DFT results

At the GGA-PBEsol level, hexagonal OsScGe in P-62m, #189 shows a volume of 15.8 Å³/atom.

According to EAM (force field), Ta3W in R-3m has a volume of 17.3 Å³/atom.

At the PET-OMAD-S (machine-learned potential) level, tetragonal MgCa2Ba in P4/mmm, #123 shows a volume of 39.6 Å³/atom.

According to GGA-PBEsol, hexagonal IrZr6Te2 in P-62m, #189 has a volume of 21.1 Å³/atom.